DFT results

6-atom Rh cluster on bare β-Mo<sub>2</sub>N(001), adsorbed without reacting with the surface
functional: DFT (PBEsol)
remark: the same calculation in r2SCAN+rVV10 missed its lab check; the flat form isn't level
energy of the heaped or upright form less the flat-lying form: 0.38 eV

the reaction CH3O* → CH3* + O* on Si-terminated TaSi2(10-12)
functional: r²SCAN+rVV10//rev-vdW-DF2
remark: not checked against measurements; the surface itself rearranges
reaction energy E<sub>rxn</sub>, non-interacting separate adsorbates: -1.36 eV

polar orthorhombic (Pca21) Hf0.5Zr0.5O2 with La on 12.5% of the cation sites and Nb on 12.5% of the cation sites, stress-free, one quasi-random Hf12Zr12La4Nb4O64 cell, uniform polarization reversal through the tetragonal structure
functional: DFT (PBEsol)
remark: the same calculation in r2SCAN+rVV10 missed its lab check; real films switch at far lower fields
intrinsic E<sub>c</sub> from the steepest slope of the path (forward): 5.7 MV/cm
intrinsic coercive field from the maximum slope of the switching path, backward: 8.7 MV/cm

aluminum nitride (P6<sub>3</sub>mc), periodically ordered alloy containing 1 Ga_Al per 8 Al lattice sites, wurtzite, charge-neutral Al<sub>7</sub>GaN<sub>8</sub> supercell, space group P3m1, uniaxial tension along [0001], other stress components relaxed
functional: r2SCAN meta-GGA
transverse strain perpendicular to the loading direction and to [2-1-10] at 15% tensile strain: -1.3 %
transverse strain perpendicular to the loading direction and to [2-1-10] at 16.2% tensile strain: -1.2 %
transverse strain perpendicular to the loading direction and to [2-1-10] at 17.5% tensile strain: -1.1 %

dissociative ionization of gaseous ZnH(NH<sub>2</sub>) by electron impact to give ZnH + NH<sub>2</sub>⁺ + 2 e⁻
functional: ωB97M-V//ωB97X-D3(BJ)
remark: not checked against measurements
thermochemical reaction threshold ΔE(0 K): 14.74 eV

freestanding 1T-HfS<sub>2</sub> monolayer with one Au adatom
functional: r²SCAN+rVV10
remark: a shallow level, mostly set by the cell's size; depends on the cell's size; such values missed their lab check
trap level E<sub>t</sub> − E<sub>v</sub> (+1/0): 1.38 eV
trap depth E<sub>c</sub> − E<sub>t</sub> (+1/0): 0.25 eV
(+1/0) charge transition level relative to the vacuum level: -5.33 eV

rearranged OH-terminated amorphous InGaZnO<sub>4</sub> with 0.9 OH/nm² replaced by Cl, surface area of 1.16 nm² per cell
functional: r²SCAN+rVV10
remark: one patch of a glass that a learned potential made
E<sub>v</sub> of the slab's upper half relative to E<sub>vac</sub>: -7.06 eV
CBM of the slab's upper half vs. vacuum: -4.72 eV

the gas-phase reaction Te(NiPr2)2 → Te(NHiPr)(NiPr2) + propene
functional: transition-state theory on r²SCAN-D4//PBE0-D3(BJ)
remark: not checked against measurements
log10 k∞ (s⁻¹) at 200 °C: -13.4
log10 k∞ (s⁻¹) at 300 °C: -8.8
log10 k∞ (s⁻¹) at 400 °C: -5.5

Sb adatom on free-standing 1H-MoSe<sub>2</sub> monolayer with a Mo monovacancy, in its adsorbed configuration
functional: r²SCAN+rVV10
Bader charge of Sb: 0.86 e
Hirshfeld magnetic moment of Sb: 0.06 Bohr magnetons
total magnetisation: 3 Bohr magnetons
minimum Sb–Se separation: 2.55 Å

alpha-quartz silicon dioxide, Vac<sub>O</sub>–Mg<sub>Si</sub> complex, charge +1, spin 1/2, about C1 symmetry, nucleus: O with 2 Si at 1.59 to 1.61 Å, 2.56 Å from the atom with the most spin
functional: r²SCAN on HSE06 geometries
remark: HSE06, which gave the structure, may spread the hole too far
¹⁷O quadrupole coupling constant: -4.66 MHz
site spin magnetisation (Voronoi-cell integration): 0.039 electrons

[Fe(C<sub>2</sub>H<sub>3</sub>N<sub>3</sub>)(OH)(H<sub>2</sub>O)<sub>4</sub>]²⁺ dissolved in water, octahedral, sextet, ligand bound by 1 ring N, protonated at ring N; ligand, in any protonation state: 1,2,4-triazole
functional: B3LYP-D4/C-PCM with no outer waters
highest normal-mode frequency (harmonic): 3817 1/cm

Co(CH2CHCH) adsorbed on Co/Si-terminated CoSi(100)
functional: RPBE//rev-vdW-DF2
remark: the same calculation in rev-vdW-DF2 missed its lab check
formation energy, ΔE<sub>form</sub>, using solid Co, CH<sub>4</sub> gas and H<sub>2</sub> gas as references: 4.02 eV

otherwise H-passivated Si(001)-2×1 surface, reaction Si2H6(g) → SiH3* + SiH3* (dissociative adsorption; SiH3 goes to the Sb atom and SiH3 to the Si atom) at the two atoms of one dimer (bare Si and bare Sb), A = 2.36 nm² per surface cell
functional: RPBE//r²SCAN+rVV10
remark: not checked against measurements; other bonds change too; the surface rearranged as it relaxed
reaction energy from separated reactants to product: 0.25 eV

hydrogen loss from adsorbed CH<sub>3</sub>CH (CH<sub>3</sub>CH* → CH<sub>2</sub>CH* + H*) on the Mo/Si-terminated (110) slab of tetragonal MoSi<sub>2</sub>
functional: rev-vdW-DF2
remark: this method missed its lab check
E<sub>TS</sub> − E<sub>IS</sub>, with the adsorbed reactant as initial state: 0.56 eV

Au (Fm-3m), in tension along [111], other stresses relaxed
functional: r2SCAN meta-GGA
remark: past the first instability in r2SCAN
transverse strain ε_[1-10] under an applied tensile strain of 18.8%: -4.5 %
transverse strain ε_[1-10] under an applied tensile strain of 20%: -4.7 %

gaseous SiH2(PH3), name: dihydrido(phosphine)silicon
functional: ωB97X-D3(BJ)
zero-point vibrational energy (ZPVE): 1.163 eV
lowest harmonic frequency: 188 1/cm
highest harmonic frequency ω<sub>max</sub>: 2527 1/cm

hydroxylated monoclinic HfO<sub>2</sub>(-111), with 2.3 terminal OH and 2.3 bridging OH per nm², after replacing 1.5 OH per nm² by F, surface area of 1.31 nm² per cell
functional: r²SCAN+rVV10
number of broken back bonds per cell: 0.0

vapor-phase ligand metathesis of TaCl<sub>5</sub> with Si<sub>2</sub>H<sub>6</sub> giving TaHCl<sub>4</sub> and SiH<sub>3</sub>SiH<sub>2</sub>Cl
functional: transition-state theory with Eckart tunneling on ωB97M-V//ωB97X-D3(BJ)
remark: not checked against measurements
log10 of the ratio of reaction rate to collision rate at 100 °C in the high-pressure limit: -15.4
log10 of the ratio of reaction rate to collision rate at 200 °C in the high-pressure limit: -13.1
log10 of the ratio of reaction rate to collision rate at 300 °C in the high-pressure limit: -11.7
log10 of the ratio of reaction rate to collision rate at 400 °C in the high-pressure limit: -10.7

Al(C<sub>2</sub>H<sub>5</sub>)<sub>2</sub>(CH<sub>3</sub>O) surface species on an Al<sub>3</sub>Ta(110) slab with aluminum termination
functional: RPBE//rev-vdW-DF2
remark: the same calculation in rev-vdW-DF2 missed its lab check; some starts fell apart, so it may be short-lived
ΔE<sub>ads</sub> (negative for stable adsorption): -0.85 eV
formation energy relative to Al(s), CH<sub>4</sub>(g), H<sub>2</sub>O(g) and H<sub>2</sub>(g): 3.03 eV

3C-silicon carbide (F-43m), Vac<sub>C</sub>–N<sub>C</sub> complex, 3C polytype, charge 0, spin 1/2, about Cs symmetry, nucleus: Si with 2 C at 2.01 to 2.02 Å and 3 Si at 2.37 to 2.64 Å, 2.63 Å from the atom with the most spin
functional: PBEsol on HSE06 geometries
remark: the isotropic part lacks core polarization
²⁹Si a<sub>iso</sub>: 29.0 MHz
axial spin-dipolar term b of the ²⁹Si A-tensor (A∥ = a<sub>iso</sub> + 2b): -5.55 MHz

SiF<sub>3</sub>-OGe(OH)<sub>3</sub> + H<sub>3</sub>O⁺ acid hydrolysis reaction (aqueous, Si-O cleavage, SiGe oxide cluster model), 1 M etchant, 3 more waters treated explicitly, associative channel
functional: ωB97M-V/C-PCM//B3LYP-D4
remark: this method missed its lab check; in ωB97M-V/SMD it lies below a neighboring minimum, so is no barrier from that side; probably too high, as the hydronium must stay beside the bond
TS3 free energy referenced to the free reactants (H transfer, 25 °C): 63.9 kJ/mol

the gas-phase dissociation ZrCl3(OtBu)⁺ → ZrCl3 + OtBu⁺ (rearranged)
functional: ωB97M-V//ωB97X-D3(BJ)
remark: not checked against measurements
fragmentation energy at 0 K: 1.03 eV

Σ17 (223)[1-10] symmetric tilt grain boundary in CsCl-type NiAl
functional: PBEsol + Landauer transport
remark: the same calculation in r2SCAN missed its lab check on pure metals' clean boundaries
area-normalized resistance: 0.606 fΩ m²
⟨R⟩, average electron reflection probability: 39.3 %
conductance per area from the Landauer formula: 0.6495 ×10¹⁵ S/m²

Ba3Pt4Al4 (Cmcm), r2SCAN structure, axes b < a < c
functional: PBEsol + Boltzmann transport with a constant mean free path
remark: the same calculation in r2SCAN missed its lab check
ordinary Hall effect (OHE) coefficient in a weak a-axis magnetic field at 295 K (negative for electrons): -4.02 ×10⁻¹⁰ m³/C
ordinary Hall coefficient R<sub>0</sub> at 295 K in a weak field parallel to b (negative for electron-like carriers): -8.79 ×10⁻¹⁰ m³/C
weak-field ordinary Hall constant at 295 K for a c-axis field (positive if hole-like): 2.67 ×10⁻¹⁰ m³/C
orientationally averaged weak-field ordinary Hall coefficient at 295 K: -3.38 ×10⁻¹⁰ m³/C

parallel bilayer of PtSe2 on SnS2 with its upper layer shifted 5/12 of the cell's long diagonal from AbC CaB stacking, sites lettered from the bottom, anions in capitals, strained to a common lattice, AbC AbC is at 1/3
functional: r²SCAN+rVV10
remark: not checked against measurements
relative energy with respect to AbC AbC stacking: 9.97 meV per unit cell
interlayer distance between facing atomic planes: 3.119 Å
electrostatic potential difference (vacuum above minus vacuum below): -58.8 mV

tungsten disilicide (I4/mmm), W<sub>i</sub> center
functional: RPBE + dilute-defect thermodynamics
remark: not checked against measurements; a host atom left its site as it relaxed; may not be converged with the cell's size
effective defect formation energy in the stoichiometric compound at low temperature: 9.09 eV

two-step (AB) thermal ALD of Ru on single-crystal Ru(0001), A = RuF₅, B = CH₃CH(CH₃)OH, doses: 10 Pa for 2 s then 100 Pa for 10 s, with 5 s purges
functional: a mean-field microkinetic model on RPBE//rev-vdW-DF2 (worse than guessing on published processes)
remark: this model missed its lab check; no growth of Ru; that may be false, as this functional puts deposition too far uphill
net GPC (Ru, 100 °C): 0.00 atoms/nm²
net GPC (Ru, 200 °C): 0.00 atoms/nm²
net GPC (Ru, 300 °C): 0.00 atoms/nm²
net GPC (Ru, 400 °C): 0.00 atoms/nm²

a Ga dangling bond (backed by two As and one O) near the interface of Al2O3 on cation-terminated In0.5Ga0.5As(001), 0.5 Å into the In0.5Ga0.5As from interface 2, the lower cation-terminated (001) face of In0.5Ga0.5As against Al2O3, total charge +1, reaction: Ga-H → bare Ga + H in a nearby bond
functional: HISS
remark: one path at one site in one model; the bonds that change differ from those named; an end point may not be fully relaxed; the products have a lower arrangement; not checked against measurements
barrier height for the reverse reaction: 0.31 eV

reaction SiCH3* + H* → CH4* + Si* on Si-terminated ZrSi2(021) (axes c < a < b)
functional: harmonic transition-state theory on optB88-vdW//rev-vdW-DF2
remark: the same calculation in rev-vdW-DF2 missed its lab check on barriers
log10 of the forward rate constant in s⁻¹ at 200 °C, per site at unit coverages: -12.4
log10 of the forward rate constant in s⁻¹ at 300 °C, per site at unit coverages: -7.9
log10 of the forward rate constant in s⁻¹ at 400 °C, per site at unit coverages: -4.7
common logarithm of the rate constant of the back reaction in s⁻¹ per site, at 300 °C and unit coverages: -5.8

amorphous Al2O3 with 7.2 OH per nm², O atom (bonded to C and Hf, and to Al of the surface; O-C 1.42 Å, O-Hf 2.33 Å, O-surface Al 1.85 Å) of intact adsorbed Hf(OMe)4, coverage 0.90 per nm²
functional: PBEsol ΔSCF on r²SCAN+rVV10 geometries
remark: its lab check passed, but had no case like this; one small patch, and a learned potential made the glass; the surface is metastable, as it has a lower form; partly dissociated, with a bond stretched by over 18%; a bond of the surface opens
oxygen 1s ionisation energy referred to the adsorbate-free surface's vacuum level after calibration against a single measured line: 536.64 eV
O 1s binding energy shift relative to the substrate peak: 0.60 eV

polar orthorhombic Hf<sub>0.5</sub>Zr<sub>0.5</sub>O<sub>2</sub> (S.G. 29, Pca21), 1.56% O site vacancies, uncompensated, zero pressure, one Hf<sub>16</sub>Zr<sub>16</sub>O<sub>63</sub> SQS
functional: r²SCAN+rVV10
Bader charge of Hf (average): 2.73 e
Bader charge of Zr (average): 2.61 e
Bader charge of O (average): -1.36 e

gas-phase reaction CH2NH → HCN + H2
functional: transition-state theory on CCSD(T)//PBE0-D3(BJ) with Lindemann falloff
remark: the same calculation in ωB97M-V missed its lab check on main-group rates
lg(k/s⁻¹) at 300 °C in 100 Pa of N<sub>2</sub>: -24.3